With PBEsol, we obtain for Zn4Si (space group I4/m, tetragonal) (fixed Al4Si cell) a near-Fermi-level density of states (DOS, window half-width ≈ 0.2 eV) of 0.321 states/eV per atom, a ħω_p (directional average) of 9.691 eV, a Drude ħω_p (ab-plane component) of 9.708 eV, a c-axis unscreened plasma energy of 9.659 eV, a ⟨ρλ⟩ (orientational average) of 7.373 10⁻¹⁶ Ω m² and a ρλ perpendicular to the c-axis of 7.259 10⁻¹⁶ Ω m².

With PBEsol, we obtain for Mg2AuCu (space group Fm-3m) a near-Fermi-level density of states (DOS, window half-width ≈ 0.2 eV) of 0.281 states/eV per atom, a Fermi velocity averaged over the Fermi surface of 11.98 10⁵ m/s, a Hill shear modulus of 32.52 GPa, a VRH Young's modulus of 86.60 GPa, an elastic constant C11 of 100.3 GPa and an elastic constant C12 of 78.33 GPa.

Calculations on TiCuIn (space group P6_3/mmc, hexagonal) with HSE06 yield a near-Fermi-level density of states (DOS, window half-width ≈ 0.2 eV) of 0.615 states/eV per atom, a Hill shear modulus of 59.13 GPa, a VRH Young's modulus of 151.1 GPa, an elastic constant C11 of 208.6 GPa, an elastic constant C12 of 90.43 GPa and an elastic constant C13 of 59.16 GPa.

With PBEsol, we obtain for Nb3Al5 (space group Cmmm, orthorhombic) a near-Fermi-level density of states (DOS, window half-width ≈ 0.2 eV) of 0.480 states/eV per atom, a Hill shear modulus of 76.60 GPa, a VRH Young's modulus of 194.7 GPa, a Poisson's ratio (Voigt–Reuss–Hill average) of 0.271, a v_L (polycrystal) of 6.764 km/s and a polycrystalline shear wave velocity of 3.790 km/s.

With r2SCAN+SOC, we obtain for HfTaSi2C4 (space group P3m1) a near-Fermi-level density of states (DOS, window half-width ≈ 0.2 eV) of 0.348 states/eV per atom.

With PBEsol+SOC, we obtain for CoAu2CuSn2 (space group Immm, orthorhombic) (under uniaxial strain of -1.5% in the [100] direction) (remark: not the ground state) a near-Fermi-level density of states (DOS, window half-width ≈ 0.2 eV) of 0.615 states/eV per atom, a largest atomic spin magnetic moment of 0.788 μB and a maximum absolute m_orb over all atomic sites of 0.097 μB.

With r²SCAN, we obtain for TiAl2Si (space group I-4m2) (on the lattice of ZrAl2Si) a near-Fermi-level density of states (DOS, window half-width ≈ 0.2 eV) of 0.265 states/eV per atom, a Fermi velocity averaged over the Fermi surface of 2.874 10⁵ m/s, a Drude ħω_p (ab-plane component) of 2.174 eV and a ρλ perpendicular to the c-axis of 36.08 10⁻¹⁶ Ω m².

With HSE06, we obtain for MgZr3Ir2NiAl2 (space group Amm2, orthorhombic) (remark: doubtful: it relaxed to a cell whose proportions differ from the given one's by over 8%) a near-Fermi-level density of states (DOS, window half-width ≈ 0.2 eV) of 0.444 states/eV per atom.

Calculations on BaCaMg (space group Imma, orthorhombic) with vdW-DF2 yield a near-Fermi-level density of states (DOS, window half-width ≈ 0.2 eV) of 1.249 states/eV per atom.

Calculations on Ba3BiO (space group Pm-3m, cubic) with LDA yield a near-Fermi-level density of states (DOS, window half-width ≈ 0.2 eV) of 0.488 states/eV per atom.

Calculations on HfCuCd (space group P4/nmm, tetragonal) with AM05 yield a near-Fermi-level density of states (DOS, window half-width ≈ 0.2 eV) of 0.792 states/eV per atom.

With optB88-vdW, we obtain for La2ZnSn (space group Pmm2, orthorhombic) a near-Fermi-level density of states (DOS, window half-width ≈ 0.2 eV) of 0.603 states/eV per atom and a Fermi velocity averaged over the Fermi surface of 2.894 10⁵ m/s.

With PBEsol, we obtain for MgLa2Al (space group Fm-3m) (on the lattice of MgY2Al) a near-Fermi-level density of states (DOS, window half-width ≈ 0.2 eV) of 0.684 states/eV per atom and a Fermi velocity averaged over the Fermi surface of 3.772 10⁵ m/s.

Calculations on Hf2Ta2CN2 (space group Imm2, orthorhombic) with HISS yield a near-Fermi-level density of states (DOS, window half-width ≈ 0.2 eV) of 0.227 states/eV per atom.

Calculations on ZrRhPdCu (space group Pmmm, orthorhombic) with LDA (VWN) yield a near-Fermi-level density of states (DOS, window half-width ≈ 0.2 eV) of 0.208 states/eV per atom and a Fermi velocity averaged over the Fermi surface of 4.011 10⁵ m/s.

Calculations on RuPtGa2 (space group P4/mmm) with LDA (VWN) yield a near-Fermi-level density of states (DOS, window half-width ≈ 0.2 eV) of 0.304 states/eV per atom.